Simulation summary

When a neutral Al interstitial in CdAl4P4Se (R3m) (40-atom cell, from the pure elements) is calculated with WC (remark: doubtful: it includes the strain energy of another functional's geometry), the formation enthalpy is 2.93 eV.

When germanium dioxide (010) (Pna21, No. 33) (7.2 Å thick film) is calculated with BEEF-vdW, the EA is 5.81 eV.

We ran DFT-r2SCAN on InPt2SrSb (P21/m, No. 11) and found that its E_form is -0.87 eV atom⁻¹.

When Zn2ZrY (110) (P4/mmm, No. 123) (4.8 Å thick film) is calculated with DFT-r2SCAN, the density of states within about 0.2 eV of the Fermi energy is 1.261 states/eV per atom.

When Fe substituting for Si in CdI2-type SiS2 (P-3m1) (1 in 9) is calculated with DFT-r2SCAN (remark: doubtful: it includes the strain energy of another functional's geometry), the substitution energy E_sub is 0.88 eV.

When ordered Ta2W0.5Mo2.5 (110) (P4/mmm, No. 123) (4.5 Å thick film) is calculated with DFT-PBEsol, the workfunction is 4.62 eV.

When Ti8N3O2 (C2/m, No. 12) is calculated with DFT-r2SCAN, the density of states within about 0.4 eV of the Fermi energy is 0.615 states/eV per atom.

We ran DFT-r2SCAN on Sb substituting for Zr in ZrO2 (Pca21) (1 in 16) and found that its total spin magnetic moment of the cell is 1 Bohr magnetons and its highest spin moment of any atom is 0.192 Bohr magnetons.